Formula, Symmetry, System, Functional, Remark, Result
aluminium antimonide (AlSb), -, +1% uniaxial deformation along [110], PET-MAD-S 1.6 (machine-learned potential), -, total energy per atom referenced to zero strain 0.573 meV per atom; stress along the uniaxial loading direction (positive for tension) 0.662 GPa
AuLaO2, R-3m, -, HSE06, -, lowest ω_opt(Γ) (< 0 if imaginary) 84.55 cm-1
AlB2-type zirconium boride, -, -, r2SCAN, -, out-of-plane (c-axis) ρλ product 24.41 10⁻¹⁶ Ω m²
Zr2WGe2Si4, "C222, #21", with the lattice vectors of Ta2WGe2Si4, BEEF-vdW, -, DOS within ~0.2 eV of E_F 0.234 states/eV per atom
ZnNiP, I4/mmm, on the lattice of MgNiP, PBEsol+DMFT, -, largest long-lived d-shell local moment in the paramagnetic state 0.066 μ_B; largest instantaneous d-electron local moment 0.960 μ_B; ratio of the quasiparticle effective mass to the band mass 1.220
Sc4HfNbCo6, "I4/mmm, #139", -, r2SCAN+rVV10, -, DOS within ~0.4 eV of E_F 0.417 states/eV per atom; spin polarization near the Fermi level 51.68 %; largest local magnetic moment (spin contribution) 1.250 μ_B
VN2F4, "P-1, #2", -, rVV10, doubtful, unit-cell parameter b 4.665 Å; lattice parameter c 7.461 Å
NiAs-type IrSn, P63/mmc, -, HSE12s, -, theoretical band gap 0.0 eV